Simulation summary

formula & symmetry & case & functional & remark & result \\
\hline
Ti5NiBSi2 & Amm2 & - & MACE-MPA-0 (machine-learned potential) & - & formation energy -0.7 eV atom⁻¹ \\
SSeZr & P3m1 & ultrathin sheet, 1L & rev-vdW-DF2 & doubtful & ionisation energy 5.9 eV \\
cadmium chloride (CdCl$_2$) & R-3m & neutral v$_\text{Cl}$, 48-atom supercell & r2SCAN+D3(BJ) & - & total spin magnetic moment of the cell 1 Bohr magnetons; maximum local spin moment 0.061 Bohr magnetons \\
Ge$_3$SiSn$_2$ & P3m1 & P$_\text{Ge}$ (next to 1 Si and 3 Sn), 1-in-12 replacement & PET-MAD-S 1.6 (machine-learned potential) & - & substitution energy E$_{sub}$ -0.1 eV \\
Hf2Ti2NbC3N2 & Imm2 & - & DFT-PBEsol & - & formation energy -1.3 eV atom⁻¹ \\
C$_2$GeSi$_8$Sn & Cm & - & DFT-PBE & - & density 3.419 g cm⁻³; mean nearest-neighbour distance 2.137 Å; lattice constant a 19.24 Å; unit-cell parameter b 3.603 Å; c 6.166 Å; conventional unit cell angle β 90.39 degrees \\
WMoN2 & Imm2 & (100) surface, 5.7 Å film & rev-vdW-DF2 & - & work function 4.7 eV \\
GeSi$_7$Ta$_2$W$_2$ & Imm2 & neutral v$_\text{Si}$ (site 4 of 7), 24-atom supercell & DFT-PBE & - & N(E) within ~0.4 eV of E$_F$ 0.376 states/eV per atom \\
alpha-gallium germanium telluride & - & ultrathin sheet, 1L & PBE+D2 & - & EA 4.1 eV \\
AlN$_2$Sc(110) surface & P4/mmm & t$_{film}$ = 4.3 Å & DFT-PBEsol & - & ionisation energy 3.5 eV \\
GeS$_2$Se$_2$Sn & Pm & ultrathin sheet, 2-layer-thick film & PBE0@PBE & - & calculated bandgap energy 1.5 eV \\
Zintl phase sodium thallide(001) surface & - & t$_{film}$ = 5.8 Å & r2SCAN+SOC & - & calculated bandgap energy 0.0 eV \\